First-principles data

Task: estimate the PBE0 result for tetragonal BiKF₆ (I4/m).
Answer: formation energy -2.3 eV/atom

Task: estimate the hybrid DFT (HSE06) result for YCl3 (P63/m).
Answer: computed least direct gap 5.37 eV

Q: What does hybrid DFT (HSE06) give for rhombohedral Cu₃BS₃ (R3c)?
A: The formation energy is -0.3 eV/atom.

Task: estimate the r2SCAN+rVV10 result for rhombohedral Li₂PtO₆H₆ (R3̄).
Answer: density 4.61 g/cm³, energy above competing phases 14 meV/atom and cohesive energy 3.95 eV/atom

Q: What does DFT (r2SCAN) give for rhombohedral CoNi₂TeO₆ (R3)?
A: The formation energy is -1.2 eV/atom.

Task: estimate the DFT (r2SCAN) result for cubic CdRhSc₄ (F4̄3m) (remark: the magnetic order is undecided).
Answer: largest atomic moment 0.08 μB, magnetisation 0.05 T and size of the spin polarisation at Fermi level 28 %

Q: What does r2SCAN+rVV10 give for rhombohedral BiRbS₂ (R3̄m)?
A: The bulk modulus is 44 GPa.

Task: estimate the DFT (PBE) result for orthorhombic Co₂Ti₃Si₃ (Cmcm).
Answer: net magnetic moment 0.0 μB/atom